{"formula": "TaNbN", "sg": "P4/nmm", "xc": "HSE06 hybrid DFT", "formation energy per atom [eV atom⁻¹]": -0.8}